Calculated properties

Task: estimate the LAK result for a Vac(Ir)^{0} center in IrRh2Al3 (P4/mmm) (24 atoms per supercell, pure elements as reference) (remark: doubtful: it includes the strain energy of another functional's geometry).
Answer: E_f 2.03 eV

Q: What does HSE06 give for an Ir(Nb)^{0} center in NbIr2Rh (P4/mmm) (32 atoms per supercell, pure elements as reference) (remark: doubtful: it includes the strain energy of another functional's geometry)?
A: The E_f is 4.34 eV.